Simulation summary

Formula, Symmetry, System, Theory, Result
Al4 As5 In1, P21, (001) face, r2SCAN+rVV10, surface formation energy 0.84 J/m2
C4 Hf3 Sc1, Pm-3m, (100) face, PBEsol, surface formation energy 1.93 J/m2
Ba2 O4 Sb1, I4/mmm, (211) face, PBEsol, surface formation energy 0.19 J/m2
Al8Ti8Ta5Nb3O48, P1, -, r²SCAN, E_f -3.19 eV atom⁻¹
Mn15 O32 W1, Fmmm, -, r2SCAN+U, K0 229 GPa
MgMoO4, F-43m, -, r²SCAN, modulus of elasticity in shear 11 GPa; Young's modulus of elasticity 31 GPa
Sn2 Ta2 W3, I4/mmm, -, r²SCAN, net magnetization 0.00 μB/atom
B1 Lu1 O3, Cmcm, -, HSE06, calculated smallest direct gap 7.34 eV